Simulation summary

According to r2SCAN+rVV10, BrIn (Pm-3m, cubic) has a magnetization M of 0.0 Bohr magnetons per atom.
According to r2SCAN+D4, Cl2O3Sb2Zn (R32, rhombohedral) has a magnetization M of 0.0 Bohr magnetons per atom.
According to r2SCAN+rVV10, KAgSe (P63/mmc) has a magnetization M of 0.0 Bohr magnetons per atom.
According to r2SCAN+rVV10, LaBi3 (Pm-3m) has a magnetization M of 0.0 Bohr magnetons per atom.
According to r²SCAN, SrPb2AuO6 (Cmmm) has a magnetization M of 0.0 Bohr magnetons per atom.
According to r²SCAN, As4In3KLi2 (I-4m2, tetragonal) has a magnetization M of 0.0 Bohr magnetons per atom.
At the r²SCAN level, NbO4Rh (I4_1md, tetragonal) shows a magnetization M of 0.0 Bohr magnetons per atom.
At the r2SCAN+rVV10 level, As4OS4 (C2/c, monoclinic) shows a magnetization M of 0.0 Bohr magnetons per atom.
At the r²SCAN level, Ir2LiSb (Fm-3m, cubic) shows a magnetization M of 0.0 Bohr magnetons per atom.
According to r²SCAN, InO6TaTi (P4_2nm, tetragonal) has a magnetization M of 0.0 Bohr magnetons per atom.
At the r²SCAN level, Li5P2Pt2 (R-3m, rhombohedral) shows a magnetization M of 0.0 Bohr magnetons per atom.
According to r²SCAN, Cd5O7Rb4 (C2/c, monoclinic) has a magnetization M of 0.0 Bohr magnetons per atom.